Computed values

## gaseous YH(vinyl)2, name: hydridodivinylyttrium
ωB97M-V//ωB97X-D3(BJ) results
remark: not checked against measurements
vertical ionization potential: 9.00 eV
ionization energy (adiabatic, cation rearranged): 5.57 eV
EA_vert: 0.14 eV
electron affinity E(optimized neutral) − E(optimized anion): 0.38 eV
vertical detachment energy of the anion: 0.58 eV

## gaseous SiH3(OAc), name: (acetato)silane
B2GP-PLYP-D3(BJ)//ωB97X-D3(BJ) results
remark: not checked against measurements
vertical ionization potential: 10.75 eV
adiabatic ionization potential (cation consists of loosely bound fragments): 9.84 eV

## gaseous TiF(NH3), name: amminefluorotitanium
B2GP-PLYP-D3(BJ)//ωB97X-D3(BJ) results
remark: not checked against measurements; a ground state's spin is unsure
vertical ionization potential: 5.80 eV
AIE: 5.71 eV

## gaseous AlH3(py), name: trihydrido(pyridine)aluminium
CCSD(T)//ωB97X-D3(BJ) results
remark: not checked against measurements
vertical ionization potential: 9.58 eV
AIE: 8.41 eV
EA_vert: 0.35 eV
electron affinity E(optimized neutral) − E(optimized anion): 0.82 eV
vertical detachment energy of the anion: 1.02 eV

## gaseous SnF3Cl, name: chlorotrifluorotin
B2GP-PLYP-D3(BJ)//ωB97X-D3(BJ) results
remark: not checked against measurements
vertical ionization potential: 13.23 eV
AIE: 12.42 eV
EA_vert: 1.42 eV
electron affinity E(optimized neutral) − E(optimized anion): 2.51 eV
vertical detachment energy of the anion: 3.92 eV

## gaseous SnH2(NCMe), name: (acetonitrile)dihydridotin
r2SCAN-D4//ωB97X-D3(BJ) results
remark: not checked against measurements
vertical ionization potential: 7.43 eV
AIE: 6.94 eV
EA_ad (anion is a loosely bound fragment complex): 1.14 eV
vertical detachment energy of the anion (weakly bound fragments): 1.79 eV

## gaseous BMe(NMe2)2, name: bis(dimethylamino)(methyl)borane
r2SCAN-D4//ωB97X-D3(BJ) results
remark: this method's mean absolute error is over its lab check's limit
vertical ionization potential: 7.24 eV

## gaseous BMe2(OH), name: hydroxydimethylborane
ωB97M-V//ωB97X-D3(BJ) results
remark: not checked against measurements
vertical ionization potential: 10.83 eV
AIE: 9.89 eV

## gaseous Ir(EtCp)(cod), name: (1,5-cyclooctadiene)(ethylcyclopentadienyl)iridium
PBE0-D3(BJ)//ωB97X-D3(BJ) results
remark: not checked against measurements
vertical ionization potential: 6.91 eV
AIE: 6.51 eV

## gaseous Cr(CO)6, name: hexacarbonylchromium
PBE0-D3(BJ)//ωB97X-D3(BJ) results
vertical ionization potential: 8.59 eV

## gaseous Ir(MeCp)(C4H6), name: (butadiene)(methylcyclopentadienyl)iridium
r2SCAN-D4//ωB97X-D3(BJ) results
remark: not checked against measurements
vertical ionization potential: 7.07 eV
AIE: 6.63 eV

## gaseous CaBr2, name: calcium dibromide
CCSD(T)//ωB97X-D3(BJ) results
remark: not checked against measurements
vertical ionization potential: 10.24 eV
AIE: 9.30 eV
EA_vert: 0.94 eV
electron affinity E(optimized neutral) − E(optimized anion): 1.16 eV
vertical detachment energy of the anion: 1.42 eV

## gaseous SeMe(SiH3), name: methyl(silyl)selenium
CCSD(T)//ωB97X-D3(BJ) results
remark: not checked against measurements
vertical ionization potential: 8.83 eV
AIE: 8.58 eV
EA_ad (anion is a loosely bound fragment complex): 0.06 eV
vertical detachment energy of the anion (weakly bound fragments): 2.77 eV

## gaseous BBr3, name: boron tribromide
r2SCAN-D4//ωB97X-D3(BJ) results
remark: this method's mean absolute error is over its lab check's limit
vertical ionization potential: 10.01 eV

## gaseous VS, name: vanadium monosulfide
r2SCAN-D4//ωB97X-D3(BJ) results
remark: not checked against measurements
vertical ionization potential: 7.80 eV
AIE: 7.80 eV
EA_vert: 1.06 eV

## gaseous P(OMe)3, name: trimethoxyphosphine
CCSD(T)//ωB97X-D3(BJ) results
remark: not checked against measurements
vertical ionization potential: 9.25 eV
AIE: 8.13 eV

## gaseous TaF5(OH2), name: aquapentafluorotantalum
B2GP-PLYP-D3(BJ)//ωB97X-D3(BJ) results
remark: not checked against measurements; an electronic state is unsure
vertical ionization potential: 14.50 eV

## gaseous Si(NMe2)(OEt), name: (dimethylamido)(ethoxo)silicon
B2GP-PLYP-D3(BJ)//ωB97X-D3(BJ) results
remark: not checked against measurements
vertical ionization potential: 8.42 eV
AIE: 7.83 eV

## gaseous NFCl, name: chlorofluoronitrogen
CCSD(T)//ωB97X-D3(BJ) results
remark: not checked against measurements
vertical ionization potential: 10.83 eV
AIE: 10.65 eV
EA_vert: 1.12 eV

## gaseous Ca(OH)2, name: dihydroxocalcium
B2GP-PLYP-D3(BJ)//ωB97X-D3(BJ) results
remark: not checked against measurements
vertical ionization potential: 9.67 eV
AIE: 8.97 eV
electron affinity E(optimized neutral) − E(optimized anion): 0.35 eV
vertical detachment energy of the anion: 0.49 eV

## gaseous Al(NCO)3, name: tris(isocyanato)aluminium
CCSD(T)//ωB97X-D3(BJ) results
remark: not checked against measurements
vertical ionization potential: 11.25 eV
AIE: 11.00 eV
EA_vert: 0.08 eV
electron affinity E(optimized neutral) − E(optimized anion): 1.56 eV
vertical detachment energy of the anion: 2.90 eV

## gaseous W(PF3), name: (trifluorophosphine)tungsten
PBE0-D3(BJ)//ωB97X-D3(BJ) results
remark: not checked against measurements; includes a large, rough spin-orbit shift; a ground state's spin is unsure
vertical ionization potential: 7.34 eV
AIE: 6.87 eV

## gaseous MoO2Cl(NMe2), name: chloro(dimethylamido)dioxomolybdenum
r2SCAN-D4//ωB97X-D3(BJ) results
remark: not checked against measurements
vertical ionization potential: 9.33 eV
AIE: 8.89 eV
EA_vert: 0.47 eV
electron affinity E(optimized neutral) − E(optimized anion): 1.45 eV
vertical detachment energy of the anion: 2.29 eV

## gaseous In(NCO)2, name: bis(isocyanato)indium
B2GP-PLYP-D3(BJ)//ωB97X-D3(BJ) results
remark: not checked against measurements
vertical ionization potential: 9.01 eV
AIE: 8.13 eV
EA_vert: 2.95 eV
electron affinity E(optimized neutral) − E(optimized anion): 3.61 eV
vertical detachment energy of the anion: 4.14 eV

## gaseous Ge(O)Me, name: methyloxogermanium
B2GP-PLYP-D3(BJ)//ωB97X-D3(BJ) results
remark: not checked against measurements
vertical ionization potential: 9.36 eV
AIE: 7.86 eV
EA_vert: 1.84 eV
electron affinity E(optimized neutral) − E(optimized anion): 2.10 eV
vertical detachment energy of the anion: 2.38 eV

## gaseous InH2Et, name: ethyldihydridoindium
ωB97M-V//ωB97X-D3(BJ) results
remark: not checked against measurements
vertical ionization potential: 9.26 eV
AIE: 8.20 eV
EA_vert: 0.06 eV
electron affinity E(optimized neutral) − E(optimized anion): 0.42 eV
vertical detachment energy of the anion: 1.08 eV

## gaseous SeO(OH), name: hydroxooxoselenium
CCSD(T)//ωB97X-D3(BJ) results
remark: not checked against measurements
vertical ionization potential: 9.03 eV
AIE: 8.91 eV
EA_vert: 1.10 eV
electron affinity E(optimized neutral) − E(optimized anion): 1.48 eV
vertical detachment energy of the anion: 1.65 eV

## gaseous IrH(PF3), name: hydrido(trifluorophosphine)iridium
ωB97M-V//ωB97X-D3(BJ) results
remark: not checked against measurements
vertical ionization potential: 8.09 eV
AIE: 7.82 eV
EA_vert: 1.01 eV
vertical detachment energy of the anion: 2.98 eV

## gaseous CF2I, name: difluoroiodomethyl radical
CCSD(T)//ωB97X-D3(BJ) results
remark: not checked against measurements
vertical ionization potential: 9.10 eV
EA_vert: 0.96 eV
electron affinity E(optimized neutral) − E(optimized anion): 2.49 eV
vertical detachment energy of the anion: 3.26 eV

## gaseous TiCl3(NMe2), name: trichloro(dimethylamido)titanium
r2SCAN-D4//ωB97X-D3(BJ) results
remark: not checked against measurements
vertical ionization potential: 9.06 eV
AIE: 8.49 eV
EA_vert: 1.20 eV
electron affinity E(optimized neutral) − E(optimized anion): 1.77 eV
vertical detachment energy of the anion: 2.07 eV

## gaseous Nb(NtBu)F3, name: (tert-butylimido)trifluoroniobium
B2GP-PLYP-D3(BJ)//ωB97X-D3(BJ) results
remark: not checked against measurements
vertical ionization potential: 10.28 eV
AIE: 9.60 eV
electron affinity E(optimized neutral) − E(optimized anion): 0.67 eV
vertical detachment energy of the anion: 1.71 eV

## gaseous MoCl4(OEt), name: tetrachloro(ethoxo)molybdenum
B2GP-PLYP-D3(BJ)//ωB97X-D3(BJ) results
remark: not checked against measurements
vertical ionization potential: 8.41 eV
EA_vert: 2.84 eV
electron affinity E(optimized neutral) − E(optimized anion): 3.40 eV
vertical detachment energy of the anion: 3.63 eV